Simulation summary

CoFe4Nb in F-43m was studied in r2SCAN, where its ħω_p (intraband, unscreened) equals 2.86 eV, its energy of the lowest-lying plasmon equals 10.17 eV, its plasmonic FOM (−Re ε/Im ε) at 633 nm equals 0.07, its solar absorptance of an opaque sample equals 39 %, its T_vis of a 10 nm film equals 17 % and its mean imaginary part of the interband dielectric function from 800 to 2500 nm equals 47.

Within r2SCAN, As2Pd4Sn2Sr3 in P-3m1 is found to have a ħω_p (intraband, unscreened) of 3.94 eV, an unscreened plasma energy (minimum over polarisation directions) of 0.43 eV, an energy of the lowest-lying plasmon of 12.34 eV, a plasmonic FOM (−Re ε/Im ε) at 633 nm of 0.55, a solar absorptance of an opaque sample of 44 % and a T_vis of a 10 nm film of 49 %.

Ir4Si2Sr in P4_2/mnm was studied in r2SCAN, where its ħω_p (intraband, unscreened) equals 3.34 eV, its unscreened plasma energy (minimum over polarisation directions) equals 2.94 eV, its energy of the lowest-lying plasmon equals 16.40 eV, its solar absorptance of an opaque sample equals 47 %, its T_vis of a 10 nm film equals 20 % and its bandwidth of hyperbolic dispersion equals 0.00 eV.

Within r2SCAN, IrNPdSr2 in P4/mmm is found to have a ħω_p (intraband, unscreened) of 4.32 eV, an unscreened plasma energy (minimum over polarisation directions) of 1.45 eV, an energy of the lowest-lying plasmon of 5.11 eV, a plasmonic FOM (−Re ε/Im ε) at 633 nm of 0.03, a solar absorptance of an opaque sample of 45 % and a T_vis of a 10 nm film of 38 %.

CuPdZn2 in Fm-3m was studied in r2SCAN, where its ħω_p (intraband, unscreened) equals 9.16 eV, its energy of the lowest-lying plasmon equals 13.04 eV, its plasmonic FOM (−Re ε/Im ε) at 633 nm equals 9.0, its solar absorptance of an opaque sample equals 16 %, its T_vis of a 10 nm film equals 64 % and its mean imaginary part of the interband dielectric function from 800 to 2500 nm equals 2.2.

Within r2SCAN, BaCuSi3Y in Fmmm is found to have a ħω_p (intraband, unscreened) of 2.87 eV, an unscreened plasma energy (minimum over polarisation directions) of 2.19 eV, an energy of the lowest-lying plasmon of 12.46 eV, a solar absorptance of an opaque sample of 55 %, a T_vis of a 10 nm film of 30 % and a bandwidth of hyperbolic dispersion of 0.00 eV.

Cu2PdZn8 in Imm2 was studied in r2SCAN, where its ħω_p (intraband, unscreened) equals 6.74 eV, its unscreened plasma energy (minimum over polarisation directions) equals 5.52 eV, its energy of the lowest-lying plasmon equals 12.82 eV, its plasmonic FOM (−Re ε/Im ε) at 633 nm equals 0.57, its solar absorptance of an opaque sample equals 25 % and its T_vis of a 10 nm film equals 23 %.

Within r2SCAN, Pt2GaAl3 in Pmc21 is found to have a ħω_p (intraband, unscreened) of 5.29 eV, an unscreened plasma energy (minimum over polarisation directions) of 4.97 eV, an energy of the lowest-lying plasmon of 18.28 eV, a plasmonic FOM (−Re ε/Im ε) at 633 nm of 0.16, a solar absorptance of an opaque sample of 39 % and a T_vis of a 10 nm film of 29 %.

Within r2SCAN, InRu2Y6 in Immm is found to have a ħω_p (intraband, unscreened) of 1.57 eV, an unscreened plasma energy (minimum over polarisation directions) of 1.38 eV, an energy of the lowest-lying plasmon of 12.21 eV, a solar absorptance of an opaque sample of 43 %, a T_vis of a 10 nm film of 22 % and a bandwidth of hyperbolic dispersion of 0.00 eV.

Within r2SCAN, Hf5MgRu6 in Immm is found to have a ħω_p (intraband, unscreened) of 4.85 eV, an unscreened plasma energy (minimum over polarisation directions) of 4.62 eV, an energy of the lowest-lying plasmon of 13.05 eV, a solar absorptance of an opaque sample of 48 %, a T_vis of a 10 nm film of 24 % and a bandwidth of hyperbolic dispersion of 0.00 eV.

Within r2SCAN, Ac2Ag2In in Cmmm is found to have a ħω_p (intraband, unscreened) of 3.63 eV, an unscreened plasma energy (minimum over polarisation directions) of 3.18 eV, an energy of the lowest-lying plasmon of 11.04 eV, a plasmonic FOM (−Re ε/Im ε) at 633 nm of 0.18, a solar absorptance of an opaque sample of 38 % and a T_vis of a 10 nm film of 27 %.

HfPdPt in I4mm was studied in r2SCAN, where its ħω_p (intraband, unscreened) equals 4.56 eV, its unscreened plasma energy (minimum over polarisation directions) equals 3.95 eV, its energy of the lowest-lying plasmon equals 10.78 eV, its solar absorptance of an opaque sample equals 51 %, its T_vis of a 10 nm film equals 39 % and its bandwidth of hyperbolic dispersion equals 0.00 eV.